Simulation summary

Calculations on Cu2PBr (P-6m2) with optB88-vdW yield a formation energy of 0.13 eV/atom.